First-principles data

Crystal; Symmetry; Case; Method; Remark; Result; experiment
HfSc2Te4; Cmmm, No. 65; biaxial ε∥ = +1%, (001) plane; DFT-r2SCAN; without LO-TO splitting; top zone-centre optical mode 216 1/cm; -
Nb2Pt; I4/mcm; +1.6% biaxial strain in the (001) plane; DFT-r2SCAN; -; ε⊥ (normal to the (001) plane) -0.893 %; -
GeSc2Te4; R-3m, No. 166; -; DFT-HSE06; -; calculated bandgap 1.2 eV; -
CoFe7N2; I4/mmm, No. 139; -; DFT-PBEsol; -; K0 217 GPa; -
SrBO3; P1, No. 1; -; DFT-PBEsol; without LO-TO splitting; top zone-centre optical mode 1419 1/cm; -
NbSi2C3; P63mc, No. 186; -; HSE12+SOC; -; atomic volume 11 Å3/atom; -
Mg2Ge2PBi3; C2, No. 5; +4.5% shear deformation between [001] and [010]; DFT-PBEsol; without LO-TO splitting; top zone-centre optical mode 343 1/cm; -
GaHf2N; P63/mmc, No. 194; +1% strain applied along the [1-100] axis; WC; -; calculated bandgap 0.0 eV; -
In2O3; C2/m, No. 12; +1.5% strain applied along the [100] axis; PBE0; -; "calculated minimum direct band gap 2.944 eV; E(ε) − E(0) 0.803 meV/atom; uniaxial stress (tension positive) 1.374 GPa"; In2O3 (Ia-3): optical gap = 3.75 eV (direct, undoped)
Zn3HgBeS3Te2; Cm, No. 8; -; DFT-PBEsol; -; wavenumber of the lowest-lying optical phonon at the Brillouin zone centre (negative if imaginary) 23.73 1/cm; -
Ni6CuNb; Cmmm, No. 65; biaxial ε∥ = -2%, (001) plane; DFT-PBEsol; without LO-TO splitting; top zone-centre optical mode 301 1/cm; -
MoTa2NbC4; Pmmm; -; DFT-r2SCAN; -; calculated bandgap 0.0 eV; -
MgCrCl6; R-3; -; DFT-r2SCAN; -; "elastic constant C13 23.22 GPa; elastic constant C33 71.87 GPa; elastic constant C44 22.54 GPa; maximum site-projected spin moment 2.470 μ_B; isotropic Poisson ratio (VRH) 0.246; longitudinal sound velocity vl (polycrystalline) 4.786 km s⁻¹"; -
ZrCu2Te3; C2/m, No. 12; -; DFT-r2SCAN; -; wavenumber of the lowest-lying optical phonon at the Brillouin zone centre (negative if imaginary) 42.87 1/cm; -
Mg2ZnO3; P-6m2; +1% biaxial strain in the (0001) plane; GW (G0W0 from r2SCAN); -; calculated bandgap 4.0 eV; -
Ga3InP3Sb; R3m, No. 160; biaxial ε∥ = -0.5%, (0001) plane; DFT (LDA); -; "E(ε) − E(0) 0.561 meV/atom; average in-plane stress (σxx + σyy)/2 (tensile > 0) -0.797 GPa"; -
Nb3CrC4; Pm-3m; +2% biaxial strain in the (001) plane; MS1; -; net magnetic moment μ 0.3 μ_B/atom; -
NaBa4CuC2O10; I-42m; at 3 GPa; DFT-HSE06; -; calculated minimum direct band gap 3.597 eV; -
Ti2GeN; P63/mmc; -; r2SCAN+SOC; -; electronic density of states near the Fermi level (within about 0.2 eV) 0.501 states/eV per atom; -
ScLiK2I3Br3; Cm, No. 8; -; DFT-r2SCAN; -; atomic volume 34 Å3/atom; -
AlZnRhIr; F-43m, No. 216; biaxial ε∥ = -0.8%, (110) plane; SevenNet-l3i5 (machine-learned potential); -; "E(ε) − E(0) 1.618 meV/atom; average in-plane stress (σxx + σyy)/2 (tensile > 0) -2.409 GPa"; -
GaIrTiMg; F-43m, No. 216; -; PET-OMAD-S (machine-learned potential); -; formation enthalpy -0.5 eV/atom; -
Ag3Cd; Pm-3m; on the lattice of Ag3In; HSE12; doubtful: the k-mesh, or the interpolation on it, may be too coarse; "electronic density of states near the Fermi level (within about 0.2 eV) 0.269 states/eV per atom; mean carrier speed at the Fermi energy 13.16 10⁵ m/s"; -
Cd2Pb2AsP2Sb; C2; -; PET-OMat-S (machine-learned potential); without LO-TO splitting; top zone-centre optical mode 257 1/cm; -
Zr6CO5; P4/mmm, No. 123; -; r2SCAN+rVV10; -; electronic density of states near the Fermi level (within about 0.4 eV) 0.307 states/eV per atom; -
InSc2BN4; Pm, No. 6; -; AM05; -; orientationally averaged effective hole mass (harmonic average) 0.717 m₀; -
GaPtCr4S8; F-43m, No. 216; -; DFT-r2SCAN; -; calculated bandgap 0.0 eV; -
Cu2STe; P-4m2; -; PET-OMat-S (machine-learned potential); -; "VRH shear modulus G 13.88 GPa; isotropic Young's modulus in the Voigt–Reuss–Hill (VRH) scheme 39.08 GPa; elastic constant C11 82.13 GPa; elastic constant C12 58.38 GPa; elastic constant C13 68.54 GPa; elastic constant C33 90.92 GPa"; -
Bi2Pb4O; I4/mmm, No. 139; cell parameters taken from Ca4Bi2O; DFT-r2SCAN; -; "mean NN distance 2.700 Å; average distance from the Pb site to its first coordination shell 2.498 Å"; -
Sc2TiMnAu8; I4/mmm; -; DFT-PBEsol; -; "elastic constant C13 114.9 GPa; elastic constant C33 264.1 GPa; elastic constant C44 63.43 GPa; maximum site-projected spin moment 4.031 μ_B; isotropic Poisson ratio (VRH) 0.360; longitudinal sound velocity vl (polycrystalline) 3.838 km s⁻¹"; -
Ta8Pd; I4/mmm; -; DFT-HSE06; -; formation enthalpy -0.1 eV/atom; -
Li2NaP; Fm-3m, No. 225; -; GW (G0W0 from HSE06); -; calculated minimum direct band gap 3.894 eV; -